Mo5Nb4 (I4/mmm, #139) was studied in r2SCAN, where its average volume per atom equals 16.6 Å^3/atom. HgNaSe (C2/m, #12) was studied in HSE06, where its average volume per atom equals 30.8 Å^3/atom. BiSbAsP (P1) was studied in r2SCAN, where its average volume per atom equals 26.6 Å^3/atom. Within SevenNet-l3i5 (machine-learned potential), Pt4Ca4Si3Ge (R3, #146) is found to have an average volume per atom of 22.0 Å^3/atom. Within HSE06+D3, InSbS (C2/m) is found to have an average volume per atom of 30.6 Å^3/atom. Within r2SCAN, half-Heusler ZrNiGe (F-43m) is found to have an average volume per atom of 16.7 Å^3/atom. Within HSE06+D3, ZrOTe (P4/nmm, #129) is found to have an average volume per atom of 19.8 Å^3/atom. BiHfSc (P4/nmm, #129) was studied in r2SCAN, where its average volume per atom equals 24.2 Å^3/atom.